Calculated properties

Formula, Symmetry, System, Method, Calculated band gap [eV]
As2Bi2Hf3Ti, No. 164, P-3m1 order with 50% unlike pairs, vdW-DF3-opt1, 0.00